Computed values

Q: What does DFT-HSE06 give for Al2CuNiPt2Ti2 (space group P-4m2)?
A: The calculated band-gap energy is 0.00 eV.

Q: What does DFT-r2SCAN give for RhMn (space group R-3m) (remark: not the ground state; doubtful; without LO-TO splitting)?
A: The highest Γ-point phonon frequency is 292 cm-1.